Calculated properties

## (100)-oriented LaNiRuGe₂ surface in I4̄m2, 6.1 Å film
r²SCAN+rVV10 results
electronic density of states near the Fermi level (within about 0.2 eV): 0.495 states/eV per atom

## SrIr₂Si₂, slab model of the (100) surface, about 8 Å thick (on the ordered crystal's own axes), with Ni for the outermost Ir
HSE06 results
electronic density of states near the Fermi level (within about 0.2 eV): 0.495 states/eV per atom

## BaRh₂Sb in R3̄m
PET-OMat-S (machine-learned potential) results
wavenumber of the lowest-lying optical phonon at the Brillouin zone centre (negative if imaginary): 54.87 cm-1

## Sc3AuGa2 in P4/mmm, (110) surface, 4.8 Å film
HSE06 results
remark: doubtful: it includes the strain energy of another functional's geometry
surface energy: 1.23 J/m2